Computed values

tetragonal Ba3InSe4Cl (I4/mcm, no. 140) by HSE -> theoretical energy band gap 3.30 eV
CsLiZnCl4 (P21/m) by r2SCAN+rVV10 -> theoretical energy band gap 5.00 eV
trigonal ordered Hf0.25Zr0.75Sb0.5As0.5 (P3m1, no. 156) by r²SCAN -> theoretical energy band gap 0.00 eV
monoclinic ZnCm2TiO6 (P21/c, no. 14) by HSE -> theoretical energy band gap 4.63 eV
orthorhombic WNi2Pd5 (Pbam, no. 55) by r²SCAN -> theoretical energy band gap 0.00 eV
hexagonal K3Co2H9 (P63/mmc, no. 194) by r²SCAN -> theoretical energy band gap 1.84 eV
monoclinic RbBa2ReO6 (P21/c, no. 14) by r²SCAN -> theoretical energy band gap 2.51 eV
monoclinic Ta2MoTe6 (Cm, no. 8) by HSE -> theoretical energy band gap 0.00 eV
monoclinic MnNbOF5·4H2O (P21, no. 4) by r2SCAN+U+rVV10 -> theoretical energy band gap 2.37 eV
hexagonal ScRh3 (P63/mmc, no. 194) by HSE -> theoretical energy band gap 0.00 eV
LuY3S4 (C2/m) by HSE -> theoretical energy band gap 0.00 eV
KAtF2 (R-3m) by r²SCAN -> theoretical energy band gap 1.49 eV
orthorhombic Ba2PtAu (Amm2, no. 38) by r²SCAN -> theoretical energy band gap 0.00 eV
rhombohedral Rb4CeAc3O8 (R-3m, no. 166) by HSE -> theoretical energy band gap 2.45 eV
monoclinic C6H10CdN4O8S2 (P21/c, no. 14) by HSE -> theoretical energy band gap 5.97 eV
PtSe2 (R-3m) by HSE -> theoretical energy band gap 0.79 eV [experiment: PtSe2 (1T, P-3m1): band gap 0.62 eV (film, bilayer, scanning tunneling spectroscopy)]